r²SCAN predicts that KNa2LiRh2O6 (C2/m) has an energy above hull of 32 meV/atom, a cohesive energy of 4.11 eV/atom and a density of 4.83 g/cm³.